Simulation summary

1. uncovered (0001) face of cobalt, surface Co atom (bonded to 9 Co, and to Cl and Mo of the adsorbate; 0.1 Å above the adsorbate-free surface's top heavy atom; one of 2 alike) beside intact adsorbed MoOCl4, coverage = 1.19/nm2: PBEsol ΔSCF on r2SCAN+rVV10 geometries (remark: its lab check passed, but had no case like this; at best metastable, as a reacted form is lower; about the mean of a spin-split line) Co 2p3/2 CLS relative to the substrate component -0.23 eV